C vacancy near the SiO2/4H-SiC interface on the polar faces (model 3), 4H-SiC(000-1) C face against SiO2, interface 2, 3.2 Å into the 4H-SiC, 4 Si nearest neighbours
functional: TASK
remark: one site in one model; a metastable level in HSE06; includes a wider rearrangement of the stack; the carrier is trapped on other atoms nearby; involves a charge that breaks a bond of the interface's own; the same calculation in HSE06 missed its lab check
defect level (0/-1) above E_V of 4H-SiC: 2.40 eV